First-principles data

At the PET-OMAD-S (machine-learned potential) level, K2TiNbO6 (No. 225) shows a lowest zone-centre optic mode frequency (negative when imaginary) of -73.12 cm^-1.

According to GGA-PBEsol, Sc2InS (R3m) (remark: doubtful) has an average v_F of 3.585 10⁵ m/s.

At the HSE level, KLaSi2O6 (No. 225) shows a mass per unit volume of 5.637 g/cc, a mean nearest-neighbor separation of 1.976 Å, a lattice parameter a of 7.300 Å and a mean bond length between the Si site and its 6 nearest neighbours of 1.825 Å.

According to r²SCAN+D3(BJ), CsNaTe (No. 187) has a formation energy from the elements of -1.15 eV per atom.

At the HSE level, Mg2Be3S2Se3 (No. 160) shows a calculated smallest direct gap of 3.670 eV.

At the r²SCAN level, Zr5Al (No. 65) shows a N(E) within ~0.4 eV of E_F of 1.031 states/eV per atom and a maximum zone-centre phonon frequency ω_max of the modelled cell of 249.6 cm^-1.

According to GGA-PBEsol, TaNbWSi6 (Fmm2) has a lowest zone-centre optic mode frequency (negative when imaginary) of 119.4 cm^-1, an e-ph coupling constant of 0.230 and a 300 K electron mean free path of 13.78 nm.

At the r²SCAN level, CsTl2InCl6 (R3) (on the lattice of CsK2InCl6) (remark: without LO-TO splitting) shows a highest phonon wavenumber at q = 0 (without LO–TO splitting) of 270 cm^-1.